* reaction Ni(CH2CHCH2)2(g) + 2 SiH3CH3(g) → NiSi2(s) + 2 CH3CHCH2(g) + H2(g) + 2 CH4(g): RPBE//rev-vdW-DF2 (remark: this method missed its lab check, putting depositions too far uphill) electronic reaction energy -3.29 eV, reaction free energy with each gas at 1 bar (200 °C) -4.20 eV, reaction free energy with each gas at 1 bar (300 °C) -4.43 eV, reaction free energy with each gas at 1 bar (400 °C) -4.66 eV
* Hf substituting for one Ti atom at a depth of 4.2 Å in Al-terminated γ-TiAl(110), indexed on the four-atom unit cell: rev-vdW-DF2 (remark: this method missed its lab check on pure metals) substitution energy (Hf taken from solid Hf, Ti returned to solid Ti) 0.23 eV
* BN (F-43m), Sn on B's site, charge +1, no free-carrier scattering, 1e20 defects/cm³: r2SCAN + T-matrix and Boltzmann transport (remark: this method missed its lab check on dopants that give free carriers; the defect's scattering is probably a little low) lattice thermal conductivity at 200 K 369 W/(m K), lattice thermal conductivity at 400 K 283 W/(m K), lattice thermal conductivity at 600 K 248 W/(m K)
* MgO, native O interstitial, charge -1, spin 1/2, about D3d symmetry, nucleus: Mg with 6 O at 2.11 to 2.17 Å, 2.63 Å from the atom with the most spin, mean of 2 alike: r2SCAN on HSE06 geometries (remark: this charge is never the stable one) quadrupole coupling eQVzz/h of ²⁵Mg 2.56 MHz, net spin on the atom (in its Voronoi cell) 0.003 electrons